According to r2SCAN, Mo4Si [I4/mmm] has a volumetric mass density of 8.89 g/cm3, an energy above the lowest-energy combination of other phases of 326 meV per atom, an atomization energy per atom of 5.38 eV atom⁻¹ and a total DOS at the Fermi energy of 0.76 per eV per atom. According to r2SCAN, BaCoGaN2 [P1] has a V/N of 17.7 Å3/atom. According to r2SCAN, MnFeCo [P-3m1] has a G of 78 GPa and a Young modulus of 199 GPa. At the r²SCAN+rVV10 level, Sc3BSe6 [Pnma] shows a volumetric mass density of 4.49 g/cm3, an energy above the lowest-energy combination of other phases of 72 meV per atom and an atomization energy per atom of 4.98 eV atom⁻¹. According to HSE06, CrB2 (chromium diboride) [R-3m] has a calculated band-gap energy of 0.00 eV. Measurements on CrB2 (P6/mmm) find a band gap of 0 eV (a metal, no gap). At the r2SCAN level, Fe3Rh5Si2 [P4/mbm] shows a maximum magnetic moment on an individual atom of 3.40 μB, a saturation magnetisation μ_0M_s of 1.01 T, an absolute value of the spin polarization at EF of 32 % and a magnetic energy difference ΔE = E_other − EFM (lowest-energy other order) of 99 meV per magnetic atom. At the r²SCAN+rVV10 level, Au2Sn2O3 [Pm] shows a V/N of 14.5 Å3/atom. At the r2SCAN level, YThFe4B4 [P4/mmm] shows a bulk modulus B0 of 151 GPa.